First-principles data

With HSE06, we obtain for rhombohedral CaCdISb (#166) a calculated direct gap Eg^dir of 1.40 eV, a calculated energy gap including spin-orbit interaction of 1.16 eV and a calculated spin-orbit-corrected direct band-gap energy of 1.18 eV.

With r2SCAN+rVV10, we obtain for orthorhombic Ba4SSe2Te (#74) an energy separation between the two highest valence bands of 0.00 eV.

With r²SCAN, we obtain for orthorhombic HfLiNpS4 (#74) a net magnetization of 0.57 μB per atom.

With r²SCAN, we obtain for Ni2Cu3Ga (Cmcm) an electron occupation of the 4p subshell per gallium atom of 2.7 and an occupied Ga 4p band centre relative to EF of -4.50 eV.

Calculations on rhombohedral GaSnTe (#166) with r2SCAN+rVV10 (remark: metallic, and in good metals electrons carry most of the heat) yield a bulk/shear modulus ratio of 1.78, a longitudinal sound velocity of 3.02 km s⁻¹, a transverse wave speed cT of 1.71 km s⁻¹, a vm of 1.90 km s⁻¹, a θD of 178 K and a κL,min of 0.35 W/(m K).

Calculations on trigonal CrNpO6Y (#163) with r²SCAN yield a formation energy from the elements of -3.13 eV/atom.

Calculations on cubic Ag3TaTe4 (#215) with r2SCAN+rVV10 yield a stiffness matrix element C11 of 42.3 GPa, a stiffness matrix element C12 of 12.5 GPa and a stiffness matrix element C44 of 8.3 GPa.

With r²SCAN, we obtain for tetragonal Co4ScZn8 (#139) a product of resistivity and electron mean free path along the least favourable axis of 24.6 ×10⁻¹⁶ Ω m² and a current spin polarization of 45 %.